4H-SiC, Ni atom occupying a Si lattice site, 4H crystal, hexagonal (h) silicon lattice site, Q = +1, electron spin 1/2, roughly Cs defect geometry; DFT-HSE06; net unpaired spin on all carbon atoms combined 0.14 electrons; net unpaired spin on all nickel atoms combined 0.78 electrons; net unpaired spin on all silicon atoms combined 0.08 electrons